DFT results

1. reduced-density amorphous InGaZnO4 (ρ = 4.75 g cm⁻³), 11 non-hydroxyl O atoms (those within 4 Å of the defect) at interstitial H (charge -1; as a hydroxyl; nearest metals Ga at 2.4 Å, Zn at 2.6 Å, In at 2.6 Å, Ga at 3.0 Å and Ga at 3.1 Å): r2SCAN meta-GGA (remark: not checked against measurements; a learned potential made the glass; metals trap two of the electrons, and in HSE06 such forms are almost never as stable as charge +1; includes a lasting rearrangement of the glass; without the cell's charged background, about 0.2 eV higher per unit of positive charge) mean initial-state chemical shift in O 1s binding energy with respect to the same sites in the defect-free host 0.06 eV
2. amorphous In-Ga-Zn oxide (In:Ga:Zn = 4:2:3), 12 O atoms (those within 4 Å of the defect) at interstitial H (charge -1; as H on metal; nearest metals In at 1.8 Å, Zn at 2.3 Å, In at 2.8 Å, Zn at 3.0 Å and Zn at 3.1 Å): r2SCAN meta-GGA (remark: not checked against measurements; a learned potential made the glass; usually not the lowest form at this charge; without the cell's charged background, about 0.2 eV higher per unit of positive charge) mean initial-state chemical shift in O 1s binding energy with respect to the same sites in the defect-free host 0.07 eV
3. amorphous ternary oxide containing indium and gallium in a mole ratio of 1 to 1, 13 O atoms (those within 4 Å of the defect) at an O vacancy (charge 0; the missing O was bonded to 2 In and 1 Ga; nearest metals In at 1.8 Å, In at 2.3 Å, Ga at 3.0 Å, Ga at 3.1 Å and Ga at 3.3 Å): r2SCAN meta-GGA (remark: not checked against measurements; a learned potential made the glass) mean initial-state chemical shift in O 1s binding energy with respect to the same sites in the defect-free host -0.05 eV
4. a-InGaZnO (In:Ga:Zn = 5:1:3), 9 O atoms (those within 4 Å of the defect) at interstitial H (charge -1; as H on metal; nearest metals Zn at 1.6 Å, Zn at 1.7 Å, Zn at 2.9 Å, In at 2.9 Å and Ga at 3.0 Å): r2SCAN meta-GGA (remark: not checked against measurements; a learned potential made the glass; usually not the lowest form at this charge; without the cell's charged background, about 0.2 eV higher per unit of positive charge) mean initial-state chemical shift in O 1s binding energy with respect to the same sites in the defect-free host -0.12 eV